{"formula": "trigonal LiRb2SbCl6", "sg": "P-3m1, no. 164", "xc": "r2SCAN+rVV10", "heat of formation [eV per atom]": -1.79}
{"formula": "monoclinic Y2BaSi3O10", "sg": "P2_1/m, no. 11", "xc": "r²SCAN", "ε∞": 3.05, "lowest optical phonon frequency at Γ [cm⁻¹]": 63, "highest Γ-point phonon frequency including LO–TO splitting [cm⁻¹]": 1084, "average frequency of the IR-active modes [cm⁻¹]": 123}
{"formula": "monoclinic GeIrSe", "sg": "P2_1/c, no. 14", "case": "element: Ge", "xc": "r2SCAN+rVV10, harmonic", "one-dimensional root-mean-square displacement of germanium at 298 K from dispersion-corrected r2SCAN [angstrom]": 0.063}
{"formula": "KSrBi", "sg": "P63/mmc", "xc": "HSE", "computed direct band gap [eV]": 0.27}
{"formula": "trigonal TeS", "sg": "P3_221, no. 154", "xc": "r2SCAN+D4", "magnetic moment per atom [Bohr magnetons per atom]": 0.00}
{"formula": "Ru3SnB", "sg": "Pm-3m", "xc": "r²SCAN", "V/N [A^3/atom]": 13.8}
{"formula": "cubic InTlI2", "sg": "Fm-3m, no. 225", "case": "carriers: electrons", "xc": "a calculation of masses (PBEsol's bands fitted to HSE06's, with spin-orbit coupling)", "minimum eigenvalue of the electron effective mass tensor at the HSE06 level [m_e]": 0.27, "me* (HSE06, heaviest direction) [m_e]": 0.27, "HSE06 electron DOS mass [m_e]": 0.26, "assured m*_DOS,e (HSE06) [m_e]": 0.26, "Nv*K* (electrons, HSE06)": 0.9, "assured electron complexity factor (HSE06)": 0.9}
{"formula": "stannite SnHgCu2Te4", "case": "element: Cu", "xc": "r2SCAN, harmonic", "lowest optical phonon frequency ω_opt(Γ) in r2SCAN (< 0 if imaginary) [cm⁻¹]": 36, "r2SCAN maximum zone-center phonon frequency without the nonanalytic correction [cm⁻¹]": 187, "lowest r2SCAN vibrational frequency among modes that double the unit cell (negative for an imaginary mode) [cm⁻¹]": 28, "softest unstable phonon frequency calculated with the r2SCAN functional (negative, or 0 if there is none) [cm⁻¹]": 0, "maximum phonon wavenumber at the r2SCAN level [cm⁻¹]": 189, "mean phonon wavenumber at the r²SCAN level [cm⁻¹]": 108}
{"formula": "Li2NiRu3Si2", "sg": "R-3m", "xc": "r²SCAN", "remark": "the magnetic order is undecided", "magnetic moment per atom [Bohr magnetons per atom]": 0.12}
{"formula": "orthorhombic InLaSb2", "sg": "Cmcm, no. 63", "xc": "r²SCAN", "room-temperature resistivity [micro-ohm cm]": 32.1}
{"formula": "rhombohedral AlIr2La", "sg": "R-3m, no. 166", "xc": "r²SCAN", "crystal density [g/cm3]": 12.48, "ΔE vs. competing phases [meV atom⁻¹]": 6, "cohesive energy [eV per atom]": 6.36, "electronic DOS g(EF) [per eV per atom]": 0.41}
{"formula": "hexagonal VTiB4", "sg": "P6/mmm, no. 191", "xc": "phonons alone in r2SCAN, at 300 K", "electron MFP at 300 K from r²SCAN [nm]": 12.2}
{"formula": "trigonal GaInTeO6", "sg": "P312, no. 149", "xc": "HSE", "magnetic moment per atom [Bohr magnetons per atom]": 0.00}
{"formula": "tetragonal ScLaSiH", "sg": "I4/mmm, no. 139", "xc": "r²SCAN", "crystal density [g/cm3]": 4.48, "ΔE vs. competing phases [meV atom⁻¹]": 34, "cohesive energy [eV per atom]": 4.48, "electronic DOS g(EF) [per eV per atom]": 0.31}
{"formula": "tetragonal barium silicide (BaSi2)", "sg": "I4_1/amd, no. 141", "xc": "r2SCAN+rVV10", "crystal density [g/cm3]": 4.21, "cohesive energy [eV per atom]": 4.37, "electronic DOS g(EF) [per eV per atom]": 0.324, "experiment": "BaSi2 (orthorhombic BaSi2 type, Pnma): density 3.54 g/cm³"}
{"formula": "rhombohedral InScSi2Se6", "sg": "R3, no. 146", "xc": "r2SCAN+rVV10", "magnetic moment per atom [Bohr magnetons per atom]": 0.00}